ordered Ba0.5Ca0.5Se0.5Te0.5 (R3m, no. 160)
functional: PET-MAD-S 1.6 (machine-learned potential)
mean atomic volume: 34.3 Å3/atom